Compound; Space group; Theory; Theoretical VBM–CBM gap [eV]
orthorhombic Au1 V2; Fmmm, orthorhombic; optB88-vdW; 0.0